First-principles data

| compound | symmetry | system | functional | remark | DOS within ~0.4 eV of E<sub>F</sub> [states/eV per atom] |
|---|---|---|---|---|---|
| As<sub>2</sub>In<sub>4</sub>NSb | #25 | point defect C<sub>As</sub> (site 1 of 2), dopant: C, 12.5% | DFT (LDA) | - | 0.183 |
| Pt2HgSe3 | P-3m1 | - | SCAN | - | 0.167 |
| GeIrPd | #129 | neutral point defect Va<sub>Pd</sub>, supercell of 24 atoms | RPBE | doubtful: the average over energy may be far from the value at the Fermi level itself, and can even change the other way | 0.663 |
| C<sub>4</sub>NbSi<sub>3</sub> | #156 | - | rSCAN | - | 0.287 |
| CdO | Fm-3m | - | DFT (r2SCAN) | - | 0.237 |
| Hg<sub>3</sub>Li | #194 | - | PBE+D4 | - | 0.277 |
| CNTaW | #25 | point defect Nb<sub>Ta</sub>, dopant: Nb, 25% | DFT (LDA) | - | 0.111 |
| Cu<sub>3</sub>Ni | #65 | - | DFT (PBE) | - | 0.553 |
| IrPtSi2 | P21/m | neutral Ir vacancy, 32-atom cell | PW91 | - | 0.182 |
| HfTi3N4 | Cmmm | - | DFT (r2SCAN) | - | 0.409 |
| MoN<sub>4</sub>NbTi<sub>2</sub> | #164 | - | DFT (r2SCAN) | - | 0.572 |
| W2Nb2C3 | I4/mmm | - | DFT (PBEsol) | - | 0.486 |